{"formula": "rhombohedral CHfOZr", "sg": "R3m, rhombohedral", "xc": "HSEsol+SOC", "electronic DOS in a window of about ±0.2 eV centered on the Fermi energy [states/eV per atom]": 0.064}
{"formula": "tetragonal HfRu2Si2", "sg": "I4/mmm, tetragonal", "xc": "PBEsol", "electronic DOS in a window of about ±0.2 eV centered on the Fermi energy [states/eV per atom]": 0.362, "shear modulus (VRH average) [GPa]": 84.03, "Hill-averaged Young's modulus [GPa]": 222.4, "elastic modulus C11 [GPa]": 314.4, "elastic modulus C12 [GPa]": 164.8, "elastic modulus C13 [GPa]": 149.0}
{"formula": "Sc3GaO", "sg": "Pm-3m", "xc": "LDA", "electronic DOS in a window of about ±0.2 eV centered on the Fermi energy [states/eV per atom]": 0.541}
{"formula": "cubic NW", "sg": "Pm-3m, cubic", "case": "under biaxial strain of +2% in the (001) plane, other dimensions fixed", "xc": "LDA", "electronic DOS in a window of about ±0.2 eV centered on the Fermi energy [states/eV per atom]": 0.309, "elastic strain energy [meV/atom]": 27.28, "average of the two in-plane principal stresses (tension taken as positive) [GPa]": 18.71}
{"formula": "CuSn2", "sg": "C2/m", "case": "on the lattice of AgSn2", "xc": "r²SCAN", "electronic DOS in a window of about ±0.2 eV centered on the Fermi energy [states/eV per atom]": 0.399}
{"formula": "trigonal ordered Hf0.5Zr0.5S1.5Te0.5", "sg": "P3m1, trigonal", "xc": "rVV10", "electronic DOS in a window of about ±0.2 eV centered on the Fermi energy [states/eV per atom]": 0.247, "shear modulus (VRH average) [GPa]": 21.82, "Hill-averaged Young's modulus [GPa]": 54.45, "elastic modulus C11 [GPa]": 110.0, "elastic modulus C12 [GPa]": 24.11, "elastic modulus C13 [GPa]": 11.97}
{"formula": "ZrMoN", "sg": "P4/nmm", "case": "+1% uniaxial strain along [110], other dimensions held", "xc": "TM", "electronic DOS in a window of about ±0.2 eV centered on the Fermi energy [states/eV per atom]": 0.428}
{"formula": "orthorhombic Si2V", "sg": "Cmcm, orthorhombic", "xc": "PBEsol", "electronic DOS in a window of about ±0.2 eV centered on the Fermi energy [states/eV per atom]": 0.556}
{"formula": "trigonal S3SnTaTe", "sg": "P3m1, trigonal", "xc": "r2SCAN+D3(BJ)", "electronic DOS in a window of about ±0.2 eV centered on the Fermi energy [states/eV per atom]": 0.569}
{"formula": "HfPd2P2", "sg": "P-3m1", "xc": "LDA", "electronic DOS in a window of about ±0.2 eV centered on the Fermi energy [states/eV per atom]": 0.617}
{"formula": "BaAu2P4", "sg": "I4/mmm", "xc": "vdW-DF-cx", "electronic DOS in a window of about ±0.2 eV centered on the Fermi energy [states/eV per atom]": 0.380}
{"formula": "cubic La2Rh", "sg": "Fm-3m, cubic", "xc": "r²SCAN", "electronic DOS in a window of about ±0.2 eV centered on the Fermi energy [states/eV per atom]": 0.990, "mean magnitude of the group velocity on the Fermi surface [10⁵ m/s]": 4.243, "elastic modulus C11 [GPa]": 108.5, "elastic modulus C12 [GPa]": 33.06, "elastic modulus C44 [GPa]": -9.32}